Computed values

Ga2Al3As2P3 (space group Cm) by PET-OMAD-S (machine-learned potential) => formation energy from the elements -0.4 eV/atom
hexagonal ReB2 (space group P63/mmc), Mo substituting for Re, 12.5% Mo by optB88-vdW => electronic DOS in a window of about ±0.4 eV centered on the Fermi energy 0.240 states/eV per atom
Pt3TeSe5 (space group Cm) by LDA (remark: doubtful) => electronic DOS in a window of about ±0.4 eV centered on the Fermi energy 0.301 states/eV per atom
triclinic Cd3SSeTe (space group P1) by PBE => lattice constant a 4.416 angstrom, lattice parameter b 7.664 angstrom, lattice parameter c 11.72 angstrom
HfAuGa (space group P-6m2), (11-20) surface, 6.7 Å film by vdW-DF2 => computed VBM–CBM gap 0.0 eV
Y3Sc2AlN6 (space group P3m1), neutral N vacancy (site 1 of 6), 36-atom cell, from the pure elements by PBE => ΔE_f 2.5 eV
(0001)-oriented α-quartz SiO2 surface (space group P3221), 5.5 Å thick layer by PBEsol => valence band maximum below the vacuum level 8.3 eV; vs measured: SiO2 (amorphous): ionisation energy 9.4 eV
rhombohedral PbCdTe2 (space group R3m), two-dimensional crystal, 3-layer stack by HSE06@PBE (remark: doubtful: the k-mesh, or the interpolation on it, may be too coarse) => conduction band minimum below the vacuum level 4.4 eV
cubic MgAg2Al (space group Fm-3m), neutral Ag vacancy (V_Ag), 32-atom supercell, referenced to the pure elements by PBE (remark: doubtful) => ΔE_f 0.4 eV
Na4Ag2SbAs (space group Amm2) by PBE => directional harmonic mean hole mass ⟨1/m_h*⟩⁻¹ 0.411 m0, isotropic shear modulus μ (Hill approximation) 14.57 GPa, polycrystalline Young's modulus (Hill) 36.92 GPa, ω_max(Γ) of the simulation cell 216.2 cm⁻¹, energy relative to the composition-weighted average of Na2AgSb and Na2AgAs in their Cmcm forms 4.292 meV/atom, Hill-averaged Poisson ratio 0.267
(10-10)-oriented hexagonal SiSn surface (space group P63mc), 11.0 Å slab, dangling bonds saturated with H by PBE => conduction band minimum below the vacuum level 3.6 eV
(010)-oriented monoclinic SnGeO4 surface (space group P21/c), 4.9 Å thick layer by HSE06@PBE => computed VBM–CBM gap 2.8 eV
cubic Ge3As4 (space group P-43m) by PBE0 => computed VBM–CBM gap 1.3 eV
RuNiCu (space group I4mm) by PBEsol => electronic DOS in a window of about ±0.2 eV centered on the Fermi energy 1.272 states/eV per atom, mean Fermi speed 2.731 10⁵ m/s
trigonal W2MoN3 (space group P3m1), Sb incorporated on the Mo sublattice (Sb_Mo) (site 2 of 2), 1/8 substitution by PBE => lattice constant a 2.949 angstrom, lattice parameter c 19.21 angstrom, mean distance between the dopant and its 4 nearest neighbours 2.420 angstrom, volumetric strain based on volume per atom 1.730 %
Ba4Sr, (100)-oriented film, ~11 Å thick ({210} of the parent cubic lattice) by PBEsol => electronic DOS in a window of about ±0.2 eV centered on the Fermi energy 1.363 states/eV per atom